| Crystal | Space group | System | Method | Average DOS within approximately ±0.4 eV of the Fermi level [states/eV per atom] |
|---|---|---|---|---|
| Ti2Rh | I4/mmm, tetragonal | point defect Au_Rh, 1/9 substitution | r2SCAN+rVV10 | 0.583 |